Simulation summary

We ran optB88-vdW//rev-vdW-DF2 on Mo(OH) adsorbed on the (110) facet of Mo5Si3 with Si as the terminating layer (remark: the same calculation in rev-vdW-DF2 missed its lab check) and found that its formation energy (against Mo(s), H2O(g) and H2(g)) is -0.14 eV.

We ran r2SCAN+rVV10//rev-vdW-DF2 on Mo/N-terminated β-Mo2N(001) with adsorbed Mo(HF)NF (remark: the same calculation in rev-vdW-DF2 missed its lab check; some starts fell apart, so it may be short-lived) and found that its formation energy (against Mo(s), HF(g), NH3(g) and H2(g)) is -1.22 eV.

When an interfacial Si vacancy (V_Si) at SiO2/Si(001), model 3 (3.3 Å into the Si from interface 2, at a site bonded to 4 Si, Fermi level at the VBM of Si, against Si) is calculated with HSE06 (remark: one site in one model; the defect moves or rebonds away from this site; a nearby site is lower; not checked against measurements), the formation energy (charge +1) is 2.38 eV.

We ran HSE06 (relaxed in HSE06) on low-density amorphous InGaZnO4 (5.24 g/cm³) with an O vacancy (mean over sites, Fermi level at the conduction band minimum, against ½O2) (remark: a learned potential made the glass; not checked against measurements) and found that its formation energy (charge +2) is 3.94 eV and its formation energy (charge 0) is 3.44 eV.

When H atom adsorbed on Ru(0001) at a CN precoverage of 2.0 nm⁻² (1.02 nm² cell) is calculated with RPBE//rev-vdW-DF2 (remark: the same calculation in rev-vdW-DF2 missed its lab check on clean surfaces), the formation energy (against H2(g)) is -0.42 eV and the change in adsorption energy from the clean surface (positive if weaker) is 0.05 eV.

When CH3CH(CH3)NC(CH3)N on the mixed aluminum/cobalt-terminated CoAl (110) surface is calculated with rev-vdW-DF2 (remark: this method missed its lab check), the formation energy (against CH4(g), NH3(g) and H2(g)) is 3.15 eV.

When NH2 on the mixed aluminum/iridium-terminated IrAl (110) surface is calculated with RPBE//rev-vdW-DF2 (remark: the same calculation in rev-vdW-DF2 missed its lab check), the formation energy (against NH3(g) and H2(g)) is -0.02 eV.

When IrH(CO)2_ads on iridium (111) is calculated with r2SCAN+rVV10//rev-vdW-DF2 (remark: the same calculation in rev-vdW-DF2 missed its lab check), the formation energy (against Ir(s), CH4(g), H2O(g) and H2(g)) is 2.57 eV.